Crystal & System & Functional & Remark & Result \\
\hline
α-cristobalite SiO$_{2}$(101) slab with 3.7 HF nm⁻² adsorbed on its F-covered face (initially 4.9 F nm⁻²) & in-plane supercell area: 1.63 nm2 & r2SCAN+rVV10 & a rebuilt layer, which a real surface needn't reach & mean QTAIM (Bader) atomic charge of added F bonded to 1 Si -0.86 e; mean F-Si bond length for added F bonded to 1 Si 1.577 Å \\
rearranged model of F-containing a-HfO$_{2}$ with HF adsorbed at an areal density of 0.8 nm⁻² & in-plane supercell area: 1.20 nm2 & r2SCAN+rVV10 & one patch of a glass that a learned potential made & mean QTAIM (Bader) atomic charge of added H bonded to 1 O 0.60 e; mean H-O bond length for added H bonded to 1 O 0.963 Å \\
Cl-exchanged Si(100)-(2×1):H (one H per dimer atom) with 5.1 H per nm² converted to Cl & in-plane supercell area: 1.18 nm2 & r2SCAN+rVV10 & - & mean QTAIM (Bader) atomic charge of added Cl bonded to 1 Si -0.76 e; mean Cl-Si bond length for added Cl bonded to 1 Si 2.064 Å \\